DFT results

DFT-PBEsol gives monoclinic Nb2MnTe4 (C2/m) (↑↑↓) a net magnetic moment μ of 0.20 μB per atom.
TASK gives tetragonal PrTeCl (P4/nmm) a net magnetic moment μ of 0.67 μB per atom.
DFT-HSE06 gives trigonal LaErCu2Si2 (P-3m1) a net magnetic moment μ of 0.51 μB per atom.
DFT-r2SCAN predicts that orthorhombic MnCoNi14 (Amm2) (uniaxial strain ε = -2.4% along [010]) has a net magnetic moment μ of 0.97 μB per atom.